[GGA-PBEsol] CdMgS₂ in No. 156: density ρ = 3.519 g cm⁻³, average nearest-neighbour interatomic distance = 2.470 angstrom, cell parameter a = 4.078 angstrom, cell parameter along the c axis = 6.581 angstrom, ⟨dNN⟩ (Mg site, 4-fold coordination) = 2.459 angstrom
[GGA-PBEsol] NaTlSb2Se4 in C2/m: density ρ = 6.159 g cm⁻³, average nearest-neighbour interatomic distance = 2.863 angstrom, cell parameter a = 14.47 angstrom, b = 4.128 angstrom, cell parameter along the c axis = 7.205 angstrom, cell angle beta (conventional cell) = 99.83 °